Computed values

lanthanum tantalate in I-4m2, (100) surface, slab thickness = 4.0 Å / DFT (r2SCAN) / ionization potential 6.83 eV
tin diselenide in Fd-3m, (001) surface, slab thickness = 11.1 Å / PBEsol+D3(BJ) / ionization potential 5.50 eV
AlGaTeSe, 2D sheet / DFT (r2SCAN) (remark: doubtful) / ionization potential 5.56 eV
Sr2ZrTiO6 in I4/m, (100) surface, slab thickness = 5.6 Å / DFT-LDA / ionization potential 5.73 eV
InAlO3 in P63/mmc, (10-10) surface, slab thickness = 8.5 Å / DFT-LDA / ionization potential 6.08 eV
2H-LiNbS2 in P63/mmc, (11-20) surface, slab thickness = 6.7 Å / DFT (PBEsol) / ionization potential 4.02 eV
ZnCd3Se4 in I-42m, 2D sheet, 1L / rVV10 / ionization potential 6.14 eV
ilmenite NaSbO3 in R-3, (10-11) surface, 4.5 Å film / PBE0@PBE / ionization potential 8.14 eV
Sb2SSeTe in R3m, 2D sheet, 1L / hybrid DFT (HSE06) (remark: doubtful) / ionization potential 6.17 eV
TiCoBi in F-43m, (110) surface, slab thickness = 4.2 Å / DFT (r2SCAN) / ionization potential 4.20 eV
Ba3P4 in Fdd2, (010) surface, slab thickness = 9.2 Å / DFT (r2SCAN) / ionization potential 2.78 eV
Ge2SiN4 in P21/m, (010) surface, slab thickness = 4.6 Å / DFT (PBE) / ionization potential 6.01 eV
germanium, (111) surface, hydrogen-terminated film, 19.5 Å thick / DFT-LDA / ionization potential 4.44 eV
hexagonal rubidium antimonide in P63/mmc, (0001) surface, slab thickness = 5.6 Å / HSE06@PBE / ionization potential 2.40 eV; vs measured: Rb3Sb (P63/mmc): ionisation energy 2.2 eV (film, effective photoemission threshold of photocathode)
KSbSe2 in P2/c, (001) surface, slab thickness = 18.8 Å / DFT (PBE) / ionization potential 4.90 eV
anti-CdCl2-type cesium oxide, (11-20) surface, slab thickness = 10.3 Å / DFT (PBEsol) / ionization potential 2.27 eV
Ga4AlAs5 in R3m, (11-20) surface, slab thickness = 6.1 Å / DFT (r2SCAN) / ionization potential 5.33 eV
scandium aluminate in R3c, (11-20) surface, slab thickness = 5.1 Å / DFT (PBEsol) / ionization potential 6.41 eV
In2GaAs2Sb in Imm2, (010) surface, slab thickness = 13.1 Å / DFT (PBE) / ionization potential 4.58 eV
CaCuP in P63/mmc, (11-20) surface, 8.1 Å film / DFT (PBE) / ionization potential 3.68 eV
6H-zinc sulfide, (10-10) surface, slab thickness = 10.8 Å / DFT-LDA / ionization potential 5.29 eV; vs measured: ZnS (phase not stated): ionisation energy 7.5 eV (photothreshold)
silicon in C2/m, (001) surface, hydrogen-terminated film, 20.4 Å thick / TPSS / ionization potential 4.72 eV
In2GaAlN4 in P3m1, (11-20) surface, 8.4 Å film / DFT-LDA / ionization potential 5.68 eV
ScGaN2 in P3m1, (11-20) surface, slab thickness = 10.1 Å / DFT (PBEsol) / ionization potential 4.40 eV
Sn3Se2S2O2, sheet / HSE03 / ionization potential 6.74 eV
wolframite-type magnesium tungstate, (001) surface, slab thickness = 5.0 Å / DFT (PBE) / ionization potential 7.78 eV
Al3B2P2As3 in R3m, (11-20) surface, slab thickness = 7.5 Å / DFT (PBEsol) / ionization potential 5.21 eV
aluminum chloride in C2/m, 2D sheet, N = 3 layers / DFT-LDA / ionization potential 7.53 eV
Cd3Zn2S3Se2 in R3m, (11-20) surface, slab thickness = 4.0 Å / DFT (r2SCAN) / ionization potential 6.18 eV
NaLiGa2Te4 in I-4, (100) surface, 13.5 Å film / HSE06@PBE / ionization potential 5.79 eV
galena (PbS) in Fm-3m, (001) surface, 6.0 Å film / WC / ionization potential 4.54 eV; vs measured: PbS (Fm-3m): ionisation energy 5 eV (photoemission threshold)
ZrTiN2I2 in Pmm2, sheet, 2 layers / hybrid DFT (HSE06) (remark: doubtful) / ionization potential 5.70 eV